First-principles data

According to mBEEF, Be₃CdSeTe₃ in Amm2 has a formation energy of -0.52 eV per atom. At the rev-vdW-DF2 level, CaScTeSe in R3m shows a formation energy of -1.63 eV per atom. At the r2SCAN+rVV10 level, LaIrGe₂Sn in I4mm shows a formation energy of -0.70 eV per atom. At the DFT-r2SCAN level, PtCaGe in Imm2 shows a formation energy of -0.98 eV per atom. At the DFT-HSE06 level, cadmium orthosilicate (Cd₂SiO₄) in Pbam shows a formation energy of -1.70 eV per atom. According to DFT-r2SCAN, Zn₂CdBeSe₄ in Pmm2 has a formation energy of -0.81 eV per atom. At the revTPSS level, CsRb2Na3As2 in R-3m shows a formation energy of -0.35 eV per atom. According to r2SCAN+SOC, AlCu₅ in F4̄3m has a formation energy of 0.02 eV per atom. At the DFT-r2SCAN level, CsAgTe in P63/mmc shows a formation energy of -0.79 eV per atom. According to DFT-PBEsol, Bi₅In₂Ga₃ in I4̄m2 has a formation energy of 0.07 eV per atom. At the SOGGA level, AuRb₃KICl₂ in Pm (remark: doubtful: it includes the strain energy of another functional's geometry) shows a formation energy of -1.33 eV per atom. At the PET-OMAD-S (machine-learned potential) level, NaCuInGaTe4 in I-4 shows a formation energy of -0.34 eV per atom.